Computed values

## Ni2BeSi2 (space group P-3m1)
DFT-PBEsol results
volume: 11.2 Å³/atom

## strontium niobium oxynitride (SrNbO2N) (space group Ima2, orthorhombic)
DFT-r2SCAN results
density: 5.59 g/cm³
energy above competing phases: -38 meV/atom
cohesive energy: 6.29 eV/atom

## Cs2PdSe2 (space group Immm)
DD-r²SCANH with spin-orbit coupling results
excess of the least direct gap over the band gap by DD-r2SCANH: 0.49 eV

## Cs2AgCuI4 (space group P-4m2, tetragonal)
DFT-HSE06 results
calculated least direct gap: 3.30 eV